Calculated properties

(101)-oriented alpha-cristobalite SiO2 with 4.9 Q3 Si-OH surface sites per nm², band of the Si-O stretch of O bonded to In and Si (one mode per cell) at the reacting site before the step In-O-H* + HfCl4 → In-O-HfCl3* + HCl (earlier: InMe3 binds at O-H and loses Me as CH4, then H2O replaces the grafted group's Me with OH, releasing CH4 (twice)), 1.6 nm² surface cell
functional: DFT (PBEsol)
mean length of the stretching bonds: 1.601 Å